Simulation summary

[transition-state theory on optB88-vdW//r²SCAN+rVV10 (no better than guessing on published processes)] bare Ru(0001) versus amorphous SiO2 with 4.1 F per nm², initial uptake of tricarbonyl(trimethylenemethane)ruthenium with no inhibitor, partial pressure of the precursor: 10 Pa (remark: r2SCAN+rVV10 missed its lab check on sticking probabilities; first steps on ideal surfaces, not a film's selectivity; one patch of a glass that a learned potential made; the slab has a lower form; this approach missed its lab check on selectivity; uptake on Ru(0001) may be too high; uptake on fluorinated SiO2 may be too low): log10 of the uptake rate on Ru(0001) over that on fluorinated SiO2 (150 °C) = 19.2, log10 of the uptake rate on Ru(0001) over that on fluorinated SiO2 (250 °C) = 16.2, log10 of the uptake rate on Ru(0001) over that on fluorinated SiO2 (350 °C) = 14.2